Formula; Symmetry; Case; Method; Remark; Result
Sr2PtPd3; R-3m; platinum-site gallium, 1 in 4; SevenNet-l3i5 (machine-learned potential); -; energy of substitution 0.0 eV
Ba3Mg3In2Ge; P-62m; -; DFT-HSE06; -; volume per atom 33 Å^3/atom
Y6Al2C; Fm-3m; -; PET-OMat-S (machine-learned potential); without LO-TO splitting; maximum zone-center phonon frequency (no LO-TO splitting) 444 cm^-1
CuAg3TiTe4; I222; -; DFT-r2SCAN; -; "median optical transition energy E_med 3.112 eV; enthalpy of mixing ΔH_mix from the I-42m end members Cu4TiTe4 and Ag4TiTe4 -12.03 meV per atom"